Crystal	Symmetry	Theory	Formation energy from the elements [eV/atom]
orthorhombic NiCu2	Cmcm, #63	DFT-HSE06	0.10